First-principles data

Sm2ReO5 [P4/n]; r²SCAN; highest lattice vibrational frequency 779 cm^-1; ⟨ω<sub>ph</sub>⟩ 324 cm^-1; Debye temperature from the mean lattice vibrational frequency 621 K; largest phonon DOS gap 44 cm^-1; vibrational energy at 0 K 60.2 meV per atom; isochoric specific heat capacity (298 K) 0.280 kJ/(kg K)
Zr<sub>5</sub>Sn<sub>3</sub>N [P6<sub>3</sub>/mcm]; PBEsol + SOC; critical temperature T<sub>c</sub> (Coulomb pseudopotential μ* = 0.10) 0.37 K; critical temperature T<sub>c</sub> (Coulomb pseudopotential μ* = 0.16) 0.00 K